When Te substituting for At (site 2 of 3) in K4NaAt5 [R-3m] (1 in 15) is calculated with r²SCAN+rVV10, the M_tot per cell is 1 μB and the maximum spin magnetic moment on a single atom is 0.746 μB. When a neutral vacancy on the nitrogen sublattice (VN) (site 2 of 7) in AlIn₂Sc₄N₇ [Imm2, #44] (simulation box of 28 atoms) is calculated with r²SCAN+D3(BJ) (remark: doubtful: the moment doesn't fit the electron count, so bands are partly filled on this k-mesh), the M_tot per cell is 0.647 μB and the maximum spin magnetic moment on a single atom is 0.083 μB. When a neutral H interstitial in MgCdZnSe3 [Imm2] (30-atom cell) is calculated with SCAN+rVV10, the M_tot per cell is 1 μB and the maximum spin magnetic moment on a single atom is 0.257 μB. When a neutral vacancy on the rubidium sublattice (VRb) (site 2 of 2) in rubidium monoxide [R3̄m, #166] (simulation box of 24 atoms) is calculated with DFT-PBEsol, the M_tot per cell is 1 μB and the maximum spin magnetic moment on a single atom is 0.226 μB. We ran r²SCAN+D3(BJ) on a neutral ruthenium antisite on the aluminum site (RuAl) (site 1 of 2) in AlRuBa₂O₆ [R3̄m, #166] (simulation box of 40 atoms) (remark: not the ground state; doubtful: the moment doesn't fit the electron count, so bands are partly filled on this k-mesh) and found that its M_tot per cell is 12.78 μB and its maximum spin magnetic moment on a single atom is 1.700 μB. When a bromine-on-nitrogen substitution (BrN) (site 2 of 2) in magnesium nitride [Ia3̄, #206] (1 in every 16 substituted) is calculated with PBEsol+D3(BJ) (remark: doubtful), the M_tot per cell is 0.444 μB and the maximum spin magnetic moment on a single atom is 0.006 μB. When a substitutional Zn impurity at the B site (site 2 of 5) in Al$_{2}$B$_{5}$N$_{7}$ [R3m] (5% Zn) is calculated with DFT-PBEsol (remark: doubtful), the M_tot per cell is 0.122 μB and the maximum spin magnetic moment on a single atom is 0.021 μB. We ran DFT (r2SCAN) on a neutral P vacancy in CaTiP2O8 [C2/m] (36-atom cell) and found that its M_tot per cell is 1 μB and its maximum spin magnetic moment on a single atom is 0.309 μB. We ran DFT-PBEsol on a vanadium-on-gallium substitution in Ga₂S₂Te [I4₁md, #109] (1 in every 12 substituted) and found that its M_tot per cell is 2 μB and its maximum spin magnetic moment on a single atom is 1.643 μB. We ran DSH on a nickel-on-germanium substitution (NiGe) in Bi₂Ge₃O₉ [P6₃/m, #176] (1 in every 6 substituted) and found that its M_tot per cell is 4 μB and its maximum spin magnetic moment on a single atom is 2.324 μB. We ran DFT (r2SCAN) on an arsenic-on-oxygen substitution (AsO) (4-fold site) in A-type yttria [P3̄m1, #164] (3.7% As doping) and found that its M_tot per cell is 1 μB and its maximum spin magnetic moment on a single atom is 0.393 μB. We ran DFT (r2SCAN) on a neutral fluorine interstitial (Fᵢ) in GaCaLiF₆ [P312, #149] (simulation box of 27 atoms) and found that its M_tot per cell is 1 μB and its maximum spin magnetic moment on a single atom is 0.629 μB. When Pb substituting for In in InSn2Br5 [Fmmm] (1 in 4) is calculated with SOGGA (remark: doubtful), the M_tot per cell is 0.314 μB and the maximum spin magnetic moment on a single atom is 0.029 μB. We ran DFT-PBEsol on a boron-on-carbon substitution (BC) in SrCF [C2/m, #12] (1 in every 8 substituted) (remark: doubtful: the cell isn't fully relaxed) and found that its M_tot per cell is 1 μB and its maximum spin magnetic moment on a single atom is 0.179 μB. We ran DFT (r2SCAN) on a gold-on-gallium substitution (AuGa) in delafossite copper gallium oxide [R3̄m, #166] (7.69% Au doping) and found that its M_tot per cell is 2 μB and its maximum spin magnetic moment on a single atom is 0.797 μB. We ran DFT (LDA) on a neutral N-on-Ag antisite in AgCN$_{4}$H$_{4}$ [P$\bar{1}$] (40-atom cell) and found that its M_tot per cell is 2 μB. We ran DFT (r2SCAN) on a rhodium-on-zirconium substitution (RhZr) in scheelite-type zirconium germanate (1 in every 8 substituted) and found that its M_tot per cell is 1 μB and its maximum spin magnetic moment on a single atom is 0.600 μB. When a sulfur-on-fluorine substitution (SF) (site 1 of 3) in BiNiF₅ [C2/c, #15] (1 in every 20 substituted) is calculated with DFT (r2SCAN) (remark: not the ground state), the M_tot per cell is 9 μB and the maximum spin magnetic moment on a single atom is 1.798 μB. We ran DFT (r2SCAN) on a lead-on-gold substitution (PbAu) in AuKRbSb [Amm2, #38] (1 in every 8 substituted) and found that its M_tot per cell is 1 μB and its maximum spin magnetic moment on a single atom is 0.252 μB. When neutral hydrogen at an interstitial site (Hᵢ) in Zn₂KRb₃Ge₂ [Pm, #6] (simulation box of 32 atoms) is calculated with DD-r²SCANH (remark: doubtful), the M_tot per cell is 1 μB. We ran DFT (LDA) on a neutral vacancy on the antimony sublattice (VSb) (8-fold site) in Mg₄RbSb₃ [R3̄m, #166] (simulation box of 32 atoms) (remark: doubtful: the moment doesn't fit the electron count, so bands are partly filled on this k-mesh) and found that its M_tot per cell is 0.554 μB and its maximum spin magnetic moment on a single atom is 0.074 μB. When a nitrogen-on-oxygen substitution (NO) (site 5 of 5) in Bi₂Cs₂O₅ [P1, #1] (20% N doping) is calculated with DFT (r2SCAN) (remark: doubtful), the M_tot per cell is 0.280 μB and the maximum spin magnetic moment on a single atom is 0.128 μB. When a copper-on-calcium substitution (CuCa) in powellite (calcium molybdate) (1 in every 4 substituted) is calculated with DFT-PBEsol, the M_tot per cell is 1 μB and the maximum spin magnetic moment on a single atom is 0.587 μB. We ran DFT (r2SCAN) on an erbium-on-calcium substitution (ErCa) (6-fold site) in Ir₃Ca₅O₁₂ [P6̄2m, #189] (1 in every 10 substituted) (remark: doubtful) and found that its M_tot per cell is 12 μB.